Task: estimate the ωB97X-D3(BJ) result for the gas-phase reaction MoOCl4 + Si(OH)3(Si(OH)3) → MoO(Si(OH)3)Cl3 + SiCl(OH)3 (second reactant: a molecular model of an oxygen vacancy, which is an Si-Si bond; surface modeled: silica) (remark: a species has a lower, rearranged form).
Answer: length of the new molybdenum–silicon bond in the first reaction product 2.60 angstrom, MBO of the newly formed Mo–Si bond in product 1 0.75 and Hirshfeld partial charge on the Mo atom of the first product 0.68 e